Computed values

- BaPbI in R-3m: r2SCAN meta-GGA calculated energy band gap 0.00 eV
- MoBiF6 in R-3, Sb substituting for Bi, 1 in 4: AM05 (remark: doubtful: it includes the strain energy of another functional's geometry) substitution energy 0.56 eV
- VTaC2 in C2/m: HSE06 hybrid DFT (remark: doubtful: it includes the strain energy of another functional's geometry) ΔEf -0.61 eV per atom
- W2SeTe3, sheet: r2SCAN meta-GGA DOS within ~0.4 eV of EF 0.186 states/eV per atom
- Ti2MnPt2PdAl2 in P-4m2, neutral Pt vacancy defect (next to 4 Al, 4 Pd and 4 Ti), 32-atom supercell: HSE06 hybrid DFT DOS within ~0.4 eV of EF 0.279 states/eV per atom
- Cd4PbSn3S8 in Pmm2: revM06 calculated energy band gap 2.17 eV
- YIrPtSi2(100) surface in P4/nmm, thickness t = 8.2 Å: HSE12 workfunction 4.50 eV
- RuCoNi(100) surface in C2/m, thickness t = 5.2 Å: HISS (remark: doubtful) workfunction 3.75 eV
- Ga2TeS in Cm: r2SCAN+D3(BJ) a-axis lattice constant 6.669 Å, cell length b 3.855 Å, lattice constant c 8.346 Å, ρ_calc 4.804 g/cm^3, mean NN distance 2.462 Å, average distance between Ga and its 4 nearest neighbours 2.486 Å
- Ac2VAlO6 in Fm-3m, Cd at the Al position, substitution level 1/4: r2SCAN meta-GGA (remark: doubtful) substitution energy 6.13 eV
- KNaTc2Cl12 in R-3m: DFT (PBEsol) ΔEf -0.92 eV per atom
- Mg14GaSn in Amm2, neutral Mg vacancy (site 5 of 7), 32-atom cell: DFT-LDA DOS within ~0.4 eV of EF 0.345 states/eV per atom
- V8Sn, film, in (101) orientation,, ≈12-Å-thick layer, film plane {310} in the underlying cubic frame, outermost Sn exchanged for Si: r2SCAN meta-GGA workfunction 3.60 eV
- MoVS4 in Cm, 2D sheet, 2L: r2SCAN meta-GGA DOS within ~0.2 eV of EF 0.474 states/eV per atom
- Zr4Pt4SnGeSi2 in Pm: DFT (PBEsol) (remark: doubtful) static εr 20.7
- AgCu5 in P4/mmm: HISS calculated energy band gap 0.00 eV
- WTe2, Sb at the Te position in a sheet, substitution level 1/24: r2SCAN meta-GGA (remark: doubtful) workfunction 5.03 eV
- Al3GaP2As2 in P-1: PET-OMAD-S (machine-learned potential) mean atomic volume 22.1 Å³/atom
- MoSSe in Pnnm, 2D sheet, 2L: r2SCAN+rVV10 E_vac − E_CBM 4.07 eV
- Ag6Zn6Sn in C2/m, Cd at the Ag position (site 3 of 3), substitution level 1/12: r2SCAN meta-GGA (remark: doubtful: the cells may differ in a second way, such as a distortion that only some of them made, so their differences needn't come from the stated change) DOS within ~0.4 eV of EF 0.235 states/eV per atom
- Nb3VO8 in Pm: SevenNet-l3i5 (machine-learned potential) Γ-point frequency of the computational cell's topmost phonon branch 801.5 cm-1
- ZrTa2C3 in C2/c, (010) surface, 9.6 Å film: r2SCAN meta-GGA workfunction 3.22 eV
- Pt3ZrTeSe7 in P3m1, neutral Pt vacancy defect (site 3 of 3), 36-atom supercell: rVV10 DOS within ~0.4 eV of EF 0.340 states/eV per atom
- Zr3RhN in Cmcm: r2SCAN+SOC (remark: doubtful: it includes the strain energy of another functional's geometry) ΔEf -1.20 eV per atom
- ZnMoN2 in P63mc, neutral Mo vacancy defect, 32-atom supercell: DFT (PBEsol) DOS within ~0.4 eV of EF 0.215 states/eV per atom
- YTi2Al4 in I4/mmm, (100) surface, 6.8 Å film: PET-OMat-S (machine-learned potential) surface energy γ 1.64 J/m2
- Rh7Ni in Fm-3m, neutral Rh vacancy defect (next to 2 Ni and 10 Rh), 32-atom supercell: HSE06 hybrid DFT DOS within ~0.4 eV of EF 0.779 states/eV per atom, spin polarization near EF -5.08 %, highest spin magnetic moment among all atomic sites 1.495 μ_B
- In2Ga2PAs3 in C2: HSE06 hybrid DFT calculated largest energy gap near the Fermi level 1.044 eV, calculated HOMO-LUMO energy gap ΔEHL 1.044 eV
- RuPt14Pd in P4/mmm, neutral Pt vacancy defect (site 1 of 5), 32-atom supercell, referenced to the pure elements: HSE06 hybrid DFT (remark: doubtful: it includes the strain energy of another functional's geometry) formation enthalpy 0.64 eV
- Sc2CuS(001) surface in Cmcm, thickness t = 11.2 Å: r2SCAN meta-GGA mean NN distance 2.538 Å, vertical distance between the film's topmost and bottommost nuclei 9.467 Å, min. internuclear distance 2.479 Å
- Ga5AlP6 in Pmm2: r2SCAN meta-GGA a-axis lattice constant 3.860 Å, cell length b 11.58 Å, lattice constant c 5.451 Å
- Sc3Ir2Co(10-10) surface in P-3m1, thickness t = 11.6 Å: r2SCAN meta-GGA (remark: doubtful) workfunction 3.40 eV